| compound | space group | system | method | remark | result | lab value |
|---|---|---|---|---|---|---|
| VPt3 | P63/mmc | - | r2SCAN | - | magnetic moment 0.28 Bohr magnetons per atom | VPt3 (Cu3Au type, Pm-3m): saturation moment per atom 0.0253 μB (atomically ordered) |
| AgAu$_{3}$Hg$_{4}$S$_{4}$ (silver gold mercury sulfide) | P$\bar{1}$, triclinic | - | r2SCAN | - | Debye characteristic temperature from elastic data 90.79 K | - |
| Mg$_{6}$Ir$_{2}$Rh intermetallic | P$\bar{3}$m1, trigonal | (0001) surface, slab thickness = 8.4 Å | PBEsol | - | density of states N(E) averaged over approximately E$_{F}$ ± 0.2 eV 0.415 states/eV per atom | - |
| GaAlP$_{2}$ (gallium aluminum phosphide) | P2$_{1}$/m, monoclinic | (001) surface, slab thickness = 6.4 Å | LDA | doubtful: it includes the strain energy of another functional's geometry | surface energy γ 0.98 J/m2 | - |
| pyroxene-type BiGaO$_{3}$ | - | (001) surface, slab thickness = 5.0 Å | PBEsol | - | electron affinity (EA) 2.85 eV | - |
| Fe$_{6}$SnSi (iron tin silicide) | P4/mmm, tetragonal | Ge-on-Sn substitution (GeSn), 1 out of 4 | PBEsol | - | energy of substitution -0.85 eV | - |
| Ta$_{5}$Ga$_{2}$Si (tantalum gallium silicide) | Fmmm, orthorhombic | neutral Si vacancy (VSi), 32-atom supercell, referenced to the pure elements | BEEF-vdW | doubtful: it includes the strain energy of another functional's geometry | ΔE$_{f}$ 5.09 eV | - |
| TlSnBr$_{3}$ (thallium tin bromide) | Cmcm, orthorhombic | S-on-Br substitution (SBr) (4-fold site), 1 out of 18 | HSE06 | - | computed largest energy gap near the Fermi level 1.482 eV; computed energy gap between occupied and unoccupied states 0.000 eV | - |
| CoIn$_{2}$ intermetallic | - | (101) slab, thickness of about 8 Å, with substitution of the outermost Co by Ir | r2SCAN | doubtful: the cells may be in different spin or electronic states, so their differences needn't come from the stated change | vacuum work function 4.42 eV | - |
| Zr$_{12}$InAl$_{3}$ intermetallic | P4/mmm, tetragonal | neutral Al self-interstitial (Al$_{i}$), cell size N$_{atoms}$ = 32 | r2SCAN | doubtful: the result may have an error that comes from the set-up or the analysis | maximum host-atom displacement 2.125 Å | - |
| LiB$_{6}$C | Amm2, orthorhombic | Be-on-Li substitution (BeLi), 1 out of 8 | r2SCAN | - | computed largest energy gap near the Fermi level 1.076 eV; computed energy gap between occupied and unoccupied states 0.000 eV | - |
| CoPt$_{3}$ intermetallic | Pm$\bar{3}$m, cubic | Rh-on-Co substitution (RhCo), 1 out of 8 | PBEsol | doubtful | energy of substitution 0.10 eV | - |